Simulation summary

Cu₂AgInTiSe₄ [P4̄2m] | DSH | calculated smallest direct gap 2.354 eV
Cl [Cmce] | r²SCAN | calculated smallest direct gap 3.060 eV
In₈Al₂P₈BiSb [Pm] | HSE06 | calculated smallest direct gap 0.543 eV
YGaI₂Cl₂ [P1̄], (001)-plane biaxial strain: +1% | DD-r2SCANH | calculated smallest direct gap 3.480 eV
C4H6O2S2 [P-1] | r2SCAN+rVV10 | calculated smallest direct gap 2.799 eV
ZnSnSSe [P63mc], +0.5% biaxial strain in the (0001) plane | revM11 | calculated smallest direct gap 5.341 eV
stannite-type Cu₂CdSiTe₄ | HSE06 | calculated smallest direct gap 1.308 eV | hole mass (harmonic mean over directions) 0.227 m_e
Ga₄Al₂AsSb₅ [C2], (001)-plane biaxial strain: -1% | M06-2X | calculated smallest direct gap 3.379 eV